r2SCAN on HSE06 geometries gives Mn on Ti's site in rutile TiO2 [P42/mnm] (charge -2, spin 5/2, about D2h symmetry, nucleus: Ti with 6 O at 1.87 to 1.99 Å, 3.56 Å from the atom with the most spin, mean of 4 alike) (remark: not checked against measurements) a nuclear quadrupole coupling constant CQ of ⁴⁷Ti of -26.1 MHz.
hybrid DFT (HSE06) predicts that an O vacancy with added Cl near the interface of Si4O5N2 on Si(001) (0.3 Å into the amorphous Si4O5N2 from interface 1) (remark: one site in one model; the passivant doesn't stay bonded at the defect; its depth differs with its charge) has a net spin moment, q = -1 of 0.00 μB, a Cl–Si bond length, the shortest bond of the Cl atom, in charge state -1 of 2.054 angstrom and an atomic charge of Cl in the intrinsic atomic orbital basis, charge state -1 of -0.30 e.
DD-r2SCAN gives Mg on Zr's site in monoclinic ZrO2 [P21/c] (net spin 2 μB at charge +2 and 1 μB at charge +1) (remark: the same atoms are lower as another defect) a mass-weighted lattice relaxation ΔQ between the +2 and +1 charge states of 2.65 amu^½ Å and a largest single-atom relaxation between charge states +2 and +1 of 0.16 angstrom.
harmonic transition-state theory on r2SCAN+rVV10//rev-vdW-DF2 predicts that the reaction AlH3(N(CH3)3)* → AlH2(N(CH3)3)* + H* on Al-terminated D023-ZrAl3(110) (remark: the same calculation in rev-vdW-DF2 missed its lab check on barriers; only an estimate, as no saddle converged) has a log10 kf(200 °C) in s⁻¹ of 11.9, a log10 kf(300 °C) in s⁻¹ of 12.0, a log10 kf(400 °C) in s⁻¹ of 12.1, a log10 of the reverse rate constant in s⁻¹ at 300 °C, per site at unit coverages of 10.8 and a log₁₀ of the surface reaction probability per collision from the gas phase at 300 °C of 0.0.